Within GGA-PBEsol, ZrMnZn3Hg [R3m] ([0001] axis strained uniaxially by +1.6%) is found to have a mean transverse strain of -0.378 %.
Within rVV10, C8H8P2Se2 [C2/c] (at a pressure of 3 GPa) is found to have a volume of 11.1 Å³/atom.
HgSbAs [P3m1] was studied in HSE06 hybrid DFT (remark: doubtful: it relaxed to a cell whose proportions differ from the given one's by over 8%), where its formation energy equals 0.05 eV/atom.
Within SOGGA, Pb4SbAsBr2 [I-4m2] is found to have a lowest optical phonon at the zone centre (negative if imaginary) of 18.33 cm⁻¹.
Within optB88-vdW, Pd2Se [P63/mmc] is found to have a calculated band gap of 0.00 eV. Experimentally, Pd2Se (phase not stated) has a band gap of 0 eV (a metal, no gap).
NiSe2 [P63/mmc] was studied in rVV10, where its density of states within about 0.2 eV of the Fermi level equals 0.625 states/eV per atom and its energy relative to the pyrite structure equals 120.1 meV/atom.
Within MS-B86bl, NiFe [Pm-3m] (remark: doubtful: it includes the strain energy of another functional's geometry) is found to have an energy relative to the P42/mmc structure of 126.7 meV/atom.
Within r2SCAN meta-GGA, Ca2TeF2 [P-3m1] (-0.5% biaxial strain parallel to (11-20)) is found to have an energy relative to the unstrained cell of 0.340 meV/atom and a mean in-plane stress, positive in tension of -0.526 GPa.
PbAuF5 [P-1] was studied in HSE06 hybrid DFT, where its bulk modulus equals 10 GPa.
Within r²SCAN+SOC, MgV3N [Pm-3m] (at the lattice parameters of MgTi3N) is found to have a calculated band gap of 0.00 eV.
Cr2Cu3Ge [P63/mmc] was studied in SevenNet-0 (machine-learned potential) (remark: not the ground state; without LO-TO splitting), where its highest zone-center phonon frequency equals 385 cm-1.
Rb2CuNiCl6 [P-3m1] (+1% biaxial strain in the (0001) plane) was studied in r2SCAN meta-GGA, where its strain normal to the (0001) plane equals -0.262 %.
CoAg4Cu3 [P3m1] (+1.5% biaxial strain parallel to (10-10)) was studied in GGA-PBEsol, where its density of states within about 0.2 eV of the Fermi level equals 0.508 states/eV per atom, its spin polarisation near the Fermi level equals -41.75 %, its largest spin moment on one atom equals 1.783 μB, its energy relative to the unstrained cell equals 3.307 meV/atom and its mean in-plane stress, positive in tension equals 2.736 GPa.
CrCo8 [I4/mmm] ([100] axis strained uniaxially by +2.4%) was studied in SevenNet-0 (machine-learned potential), where its volume equals 10.8 Å³/atom.
MgCu2ZnO4 [Pmm2] was studied in r²SCAN+rVV10, where its net magnetic moment equals 0.19 μB/atom.
Sr4Ti4O11 [Amm2] was studied in TPSS, where its net magnetic moment equals 0.09 μB/atom.